hydroxyl-covered (0001) face of alpha-Al2O3 bearing 15.3 bridged OH groups per square nanometre, N atom (in a molecule with no bond to the surface; bonded to 3 C; one of 2 alike) of intact adsorbed 1,3-dimethylimidazol-2-ylidene, coverage 0.73 per nm² | PBEsol ΔSCF on r2SCAN+rVV10 geometries | binding energy Eb of the nitrogen 1s level with respect to the vacuum level of the surface without adsorbates (calibrated to one measured line): 405.67 eV
AlN(0001) with 3/4 ML of F (1 ML = one per top-layer Al atom), N atom (bonded to 2 C, and to Al of the surface) of intact adsorbed pyridine, coverage 1.00 per nm² | r2SCAN ΔSCF on r2SCAN+rVV10 geometries (remark: its lab check passed, but had no case like this; the slab has an unscreened polarization field; the slab's own field lowers the top's lines by roughly 0.55 eV against the substrate's; a bond of the surface opens) | binding energy Eb of the nitrogen 1s level with respect to the vacuum level of the surface without adsorbates (calibrated to one measured line): 405.87 eV | ΔBE(N 1s) vs. the substrate peak: 2.54 eV | initial-state part of BE(N 1s) − BE(substrate N 1s): 1.90 eV
stack of ZrO2 (monoclinic, (010) orientation) between TiN(001) electrodes with its oxygen content raised by 5.5 atoms/nm², added N atom (bonded to 1 N at 1.36 Å, 2 Ti at 2.00 to 2.03 Å and 1 Zr at 2.35 Å; 0.7 Å outside the electrode's outer plane) at N on O's site (0.7 Å outside the electrode's outer plane) in a stack | LAK ΔSCF on r2SCAN geometries (remark: atoms' shifts narrowly missed their lab check; one small model of the interface; includes a wider rearrangement of the stack; atoms move off their sites) | Fermi-level-referenced N 1s binding energy (calibrated with one measured line): 397.41 eV | ΔBE of N 1s (reference: mean line inside the electrode, defect absent): 0.30 eV
bare Pd(111), N atom (bonded to 2 C and Hf; one of 2 alike) of intact adsorbed Hf(NMe2)4, coverage 0.95 per nm² | RPBE ΔSCF on r2SCAN+rVV10 geometries (remark: its lab check passed, but had no case like this) | N 1s core-level binding energy relative to EF (calibrated against one experimental peak): 397.53 eV
silicon (100) surface (2×1) whose dimers each carry one hydrogen atom and one OH group, with all the groups on the same side of the row, N atom (in C6H19AlN3; bonded to 2 C and Al; accepting an H bond from O) of reacted Al(NMe2)3 (turned into C6H19AlN3 (with H from the slab, on O)), coverage 0.85 per nm² | r2SCAN ΔSCF on r2SCAN+rVV10 geometries (remark: its lab check passed, but had no case like this; the surface is metastable, as it has a lower form; other products may be lower) | binding energy Eb of the nitrogen 1s level with respect to the vacuum level of the surface without adsorbates (calibrated to one measured line): 402.73 eV
uncovered (111) face of rhodium, N atom (in C2H5N; bonded to 2 C, and to 2 Rh of the surface) of the adsorbed product of the step NMe2* → MeN=CH2* + H* (earlier: NMe2 is adsorbed alone), coverage 1.01 per nm² | RPBE ΔSCF on r2SCAN+rVV10 geometries (remark: its lab check passed, but had no case like this; the product may have lower forms) | N 1s core-level binding energy relative to EF (calibrated against one experimental peak): 398.33 eV
α-cristobalite SiO2(101) with 4.9 Q³ silanols/nm², N atom (in C6H17N3Zr; bonded to 2 C and Zr; accepting an H bond from O) of the adsorbed product of the step O-Zr(NMe2)3* + O → O-Zr(NMe2)2(NMeCH2)* + OH (earlier: Zr(NMe2)4 binds at O-H and loses NMe2 as HNMe2), coverage 0.61 per nm² | HSE06 ΔSCF on r2SCAN+rVV10 geometries (remark: its lab check passed, but had no case like this; the product may have lower forms) | binding energy Eb of the nitrogen 1s level with respect to the vacuum level of the surface without adsorbates (calibrated to one measured line): 403.74 eV
bare C54-TiSi2(001), N atom (in C9H24N3Ti; bonded to 2 C and Ti, and to Ti of the surface) of reacted Ti(NEtMe)4 (split into C9H24N3Ti (on Si and Ti) and C3H8N (on Ti)), coverage 0.64 per nm² | PBEsol ΔSCF on r2SCAN+rVV10 geometries (remark: its lab check passed, but had no case like this; the thin slab distorts; the surface is metastable, as it has a lower form; other products may be lower) | N 1s core-level binding energy relative to EF (calibrated against one experimental peak): 398.45 eV
Si3N4(0001) (β phase, NH2: 6.0 nm⁻², NH: 6.0 nm⁻²), N atom (in Cl3H5HfN3Ti; bonded to H, Ti and Hf) of the adsorbed product of the step Hf-N-H* + TiCl4 → Hf-N-TiCl3* + HCl (earlier: HfCl4 binds at N-H and loses Cl as HCl, then NH3 replaces the grafted group's Cl with NH2, releasing HCl (three times)), coverage 0.67 per nm² | r2SCAN ΔSCF on r2SCAN+rVV10 geometries (remark: its lab check passed, but had no case like this; the product may have lower forms) | binding energy Eb of the nitrogen 1s level with respect to the vacuum level of the surface without adsorbates (calibrated to one measured line): 400.02 eV | ΔBE(N 1s) vs. the substrate peak: -0.40 eV | initial-state part of BE(N 1s) − BE(substrate N 1s): -0.12 eV | N 1s final-state shift vs. the substrate line: -0.28 eV
bare Co(0001), N atom (bonded to 3 C; one of 2 alike) of intact adsorbed 1,3-dimethylimidazol-2-ylidene, coverage 1.19 per nm² | RPBE ΔSCF on r2SCAN+rVV10 geometries (remark: its lab check passed, but had no case like this; the hole is probably overscreened in this small cell) | N 1s core-level binding energy relative to EF (calibrated against one experimental peak): 400.59 eV
TiN(111) with a complete NH monolayer at the would-be N positions, surface N atom (bonded to 3 Ti, and to Ga of the adsorbate; level with the adsorbate-free surface's top heavy atom) beside the adsorbed product of the step N-H* + GaMe3 → N-GaMe2* + CH4, coverage 1.08 per nm² | PBEsol ΔSCF on r2SCAN+rVV10 geometries (remark: its lab check passed, but had no case like this; an idealized termination; the product may have lower forms) | N 1s core-level binding energy relative to EF (calibrated against one experimental peak): 396.29 eV | ΔBE(N 1s) vs. the substrate peak: -1.15 eV
clean GaN(10-10), N atom (in H7NSi3; bonded to 3 Si) of reacted trisilylamine (split into H7NSi3 (on N) and 2 × H (on Ga)), coverage 1.01 per nm² | PBEsol ΔSCF on r2SCAN+rVV10 geometries (remark: its lab check passed, but had no case like this; other products may be lower) | binding energy Eb of the nitrogen 1s level with respect to the vacuum level of the surface without adsorbates (calibrated to one measured line): 403.31 eV | ΔBE(N 1s) vs. the substrate peak: 1.23 eV
hydroxylated w-ZnO(0001) with a bridging OH coverage of 5.6 nm⁻², N atom (in C3H10NOSn; bonded to 2 C and Sn, and to Zn of the surface) of the adsorbed product of the step O-SnMe(NMe2)2* + H2O → O-SnMe(NMe2)(OH)* + HNMe2 (earlier: SnMe(NMe2)3 binds at O-H and loses NMe2 as HNMe2), coverage 0.92 per nm² | HSE06 ΔSCF on r2SCAN+rVV10 geometries (remark: its lab check passed, but had no case like this; the slab has an unscreened polarization field; the slab's own field lowers the top's lines by roughly 0.2 eV against the substrate's; the product may have lower forms) | binding energy Eb of the nitrogen 1s level with respect to the vacuum level of the surface without adsorbates (calibrated to one measured line): 401.80 eV
amorphous Al2O3 sandwiched between TiN(001) electrodes with 5.2 additional O atoms/nm², N atom (bonded to 6 Ti at 2.10 to 2.17 Å; 3.0 Å from the defect's centre; 2.1 Å into the electrode from the electrode's outer plane) at O on N's site (4.3 Å into the electrode from the electrode's outer plane) in a stack | LAK ΔSCF on r2SCAN geometries (remark: atoms' shifts narrowly missed their lab check; one small model of the interface; the stack has a lower, rebuilt form) | Fermi-level-referenced N 1s binding energy (calibrated with one measured line): 397.12 eV | ΔBE of N 1s (reference: mean line inside the electrode, defect absent): -0.12 eV
Ru(0001) slab with an ordered (2×2) overlayer of O adatoms in threefold hcp positions (¼ monolayer), N atom (bonded to 2 C and Si, and to Ru of the surface) of intact adsorbed SiH2(NEt2)2, coverage 0.57 per nm² | r2SCAN ΔSCF on r2SCAN+rVV10 geometries (remark: its lab check passed, but had no case like this; partly dissociated, with a bond stretched by over 18%; at best metastable, as a reacted form is lower; a bond of the surface opens) | N 1s core-level binding energy relative to EF (calibrated against one experimental peak): 398.52 eV
bare Al(111), N atom (bonded to 2 C and Hf; one of 2 alike) of intact adsorbed Hf(NEtMe)4, coverage 0.69 per nm² | RPBE ΔSCF on r2SCAN+rVV10 geometries (remark: its lab check passed, but had no case like this; the hole is probably overscreened in this small cell) | N 1s core-level binding energy relative to EF (calibrated against one experimental peak): 398.60 eV
monoclinic ZrO2(-111) hydroxylated to 4.5 bridged OH groups/nm², N atom (bonded to H and 2 C) of intact adsorbed imidazole, coverage 0.75 per nm² | PBEsol ΔSCF on r2SCAN+rVV10 geometries (remark: its lab check passed, but had no case like this) | binding energy Eb of the nitrogen 1s level with respect to the vacuum level of the surface without adsorbates (calibrated to one measured line): 406.56 eV
pristine surface of amorphous InGaZnO4, N atom (in C2H6N; bonded to 2 C, and to Ga and In of the surface) of the adsorbed product of the step Hf(NMe2)3* → Hf(NMe2)2* + NMe2* (earlier: Hf(NMe2)4 dissociates at its bond to NMe2), coverage 0.86 per nm² | HSE06 ΔSCF on r2SCAN+rVV10 geometries (remark: its lab check passed, but had no case like this; one small patch, and a learned potential made the glass; the product may have lower forms) | binding energy Eb of the nitrogen 1s level with respect to the vacuum level of the surface without adsorbates (calibrated to one measured line): 405.09 eV
a-Ta2O5 functionalized with OH at 4.7 groups/nm², N atom (in C4H12N2Ti; bonded to 2 C and Ti; one of 2 alike) of the adsorbed product of the step O-H* + O-Ti(NMe2)3* → (O)2Ti(NMe2)2* + HNMe2 (earlier: Ti(NMe2)4 binds at O-H and loses NMe2 as HNMe2), coverage 0.79 per nm² | r2SCAN ΔSCF on r2SCAN+rVV10 geometries (remark: its lab check passed, but had no case like this; one small patch, and a learned potential made the glass; the surface is metastable, as it has a lower form; the product may have lower forms) | binding energy Eb of the nitrogen 1s level with respect to the vacuum level of the surface without adsorbates (calibrated to one measured line): 402.32 eV
clean GaAs(110), N atom (bonded to 2 C and Zr, and to Ga of the surface) of intact adsorbed ZrCp(NMe2)3, coverage 0.74 per nm² | r2SCAN ΔSCF on r2SCAN+rVV10 geometries (remark: its lab check passed, but had no case like this) | binding energy Eb of the nitrogen 1s level with respect to the vacuum level of the surface without adsorbates (calibrated to one measured line): 403.23 eV
clean monoclinic HfO2(-111) surface, N atom (in C6H18N3Zr; bonded to 2 C and Zr, and to Hf of the surface; one of 2 alike) of the adsorbed product of the step Zr(NMe2)4 → Zr(NMe2)3* + NMe2*, coverage 0.76 per nm² | HSE06 ΔSCF on r2SCAN+rVV10 geometries (remark: its lab check passed, but had no case like this; the product may have lower forms) | binding energy Eb of the nitrogen 1s level with respect to the vacuum level of the surface without adsorbates (calibrated to one measured line): 403.38 eV
clean cubic TaN(100) in a distorted geometry, surface N atom (bonded to 4 Ta, and to Si of the adsorbate; 0.6 Å below the adsorbate-free surface's top heavy atom) beside reacted SiCl2 (split into ClSi (on N and Ta) and Cl (on Ta)), coverage 0.65 per nm² | PBEsol ΔSCF on r2SCAN+rVV10 geometries (remark: its lab check passed, but had no case like this; the thin slab distorts; the surface is metastable, as it has a lower form; includes a rearrangement of the slab; the slab is probably too thin, so it may be 0.4 eV off; other products may be lower) | N 1s core-level binding energy relative to EF (calibrated against one experimental peak): 397.16 eV | ΔBE(N 1s) vs. the substrate peak: -1.47 eV
uncovered (111) face of copper, N atom (bonded to 2 C and Zr, and to Cu of the surface; one of 2 alike) of intact adsorbed Zr(NEtMe)4, coverage 0.67 per nm² | PBEsol ΔSCF on r2SCAN+rVV10 geometries (remark: its lab check passed, but had no case like this) | N 1s core-level binding energy relative to EF (calibrated against one experimental peak): 398.20 eV
uncovered (110) face of tantalum, N atom (in C6H18HfN3; bonded to 2 C and Hf) of the adsorbed product of the step Hf(NMe2)4 → Hf(NMe2)3* + NMe2*, coverage 0.81 per nm² | RPBE ΔSCF on r2SCAN+rVV10 geometries (remark: its lab check passed, but had no case like this; the product may have lower forms; the hole is probably overscreened in this small cell; a charge-transfer final state, so the main line may lie higher) | N 1s core-level binding energy relative to EF (calibrated against one experimental peak): 398.21 eV
pristine β-Ga2O3(010), N atom (bonded to 2 C and Hf, and to Ga of the surface; N-C 1.47 to 1.48 Å, N-Hf 2.52 Å, N-surface Ga 1.94 Å; one of 2 alike) of intact adsorbed Hf(NMe2)4, coverage 0.73 per nm² | r2SCAN ΔSCF on r2SCAN+rVV10 geometries (remark: its lab check passed, but had no case like this; the surface is metastable, as it has a lower form; partly dissociated, with a bond stretched by over 18%; a bond of the surface opens) | binding energy Eb of the nitrogen 1s level with respect to the vacuum level of the surface without adsorbates (calibrated to one measured line): 404.41 eV
amorphous Si2N2O with 1.7 NH2, 3.4 OH and 3.4 NH per nm², surface N atom (bonded to 2 H and Si, and to Zr of the adsorbate; level with the adsorbate-free surface's top heavy atom; one of 2 alike) beside intact adsorbed ZrCl4, coverage 0.85 per nm² | HSE06 ΔSCF on r2SCAN+rVV10 geometries (remark: its lab check passed, but had no case like this; one small patch, and a learned potential made the glass; the surface is metastable, as it has a lower form) | binding energy Eb of the nitrogen 1s level with respect to the vacuum level of the surface without adsorbates (calibrated to one measured line): 404.42 eV | ΔBE(N 1s) vs. the substrate peak: 2.15 eV
a-HfO2 and a-SiO2 between two TiN(001) electrodes (+1.7 O/nm²), N atom (bonded to 4 Ti at 2.04 to 2.20 Å and 1 Hf at 2.30 Å; 2.1 Å from the defect's centre; in the electrode's outer plane against the amorphous HfO2) at a Ti vacancy (in the electrode's outer plane against the amorphous HfO2) in a stack | LAK ΔSCF on r2SCAN geometries (remark: atoms' shifts narrowly missed their lab check; one small model of the interface; the stack has a lower, rebuilt form) | Fermi-level-referenced N 1s binding energy (calibrated with one measured line): 396.48 eV | ΔBE of N 1s (reference: mean line inside the electrode, defect absent): -0.64 eV
a-Al2O3 on a-InGaZn4O7, added N atom (bonded to 2 Al at 1.84 to 1.94 Å, 1 Ga at 1.97 Å and 1 Zn at 2.00 Å; 1.2 Å into the amorphous Al2O3 from the interface) at an O vacancy with 2 N in place of 2 O beside it (charge +3; spin moment 1 μB; 1.3 Å into the amorphous Al2O3 from the interface) in a stack | PBEsol ΔSCF on HSE06 geometries (remark: atoms' shifts narrowly missed their lab check; one small model of the interface; the mean of any spin-split line; includes a wider rearrangement of the stack; atoms move off their sites) | core-level N 1s binding energy (on a scale that puts the mean O 1s line of the amorphous Al2O3 at 531 eV, calibrated to one measured line of each element): 397.52 eV
clean NiSi(010) (Pnma setting, b the shortest axis), N atom (bonded to 2 C and Hf, and to Ni of the surface) of intact adsorbed Hf(NEtMe)4, coverage 0.44 per nm² | PBEsol ΔSCF on r2SCAN+rVV10 geometries (remark: its lab check passed, but had no case like this; the thin slab distorts; the surface is metastable, as it has a lower form) | N 1s core-level binding energy relative to EF (calibrated against one experimental peak): 398.89 eV
uncovered (111) face of iridium, N atom (in C4H12N2Si; bonded to 2 C and Si, and to Ir of the surface) of reacted SiH2(NMe2)2 (split into C4H12N2Si (on Ir) and 2 × H (on Ir)), coverage 0.98 per nm² | RPBE ΔSCF on r2SCAN+rVV10 geometries (remark: its lab check passed, but had no case like this; other products may be lower) | N 1s core-level binding energy relative to EF (calibrated against one experimental peak): 398.95 eV
Si0.5Ge0.5(100)-2×1 with 1 ML of H (one on every dimer atom), N atom (in C6H18AlN3; bonded to 2 C and Al; one of 2 alike) of reacted Al(NMe2)3 (inserted into a surface Ge-Si bond), coverage 0.82 per nm² | r2SCAN ΔSCF on r2SCAN+rVV10 geometries (remark: its lab check passed, but had no case like this; one random arrangement of the alloy; other products may be lower) | binding energy Eb of the nitrogen 1s level with respect to the vacuum level of the surface without adsorbates (calibrated to one measured line): 402.07 eV
OH-terminated anatase TiO2(001) (4.7 terminal OH nm⁻²), N atom (in H3N2; bonded to H and N, and to Ti of the surface; accepting an H bond from O) of the adsorbed product of the step OH* + N2H4 → NHNH2* + H2O, coverage 0.78 per nm² | HSE06 ΔSCF on r2SCAN+rVV10 geometries (remark: the real surface's full reconstruction is left out; the product may have lower forms) | binding energy Eb of the nitrogen 1s level with respect to the vacuum level of the surface without adsorbates (calibrated to one measured line): 404.87 eV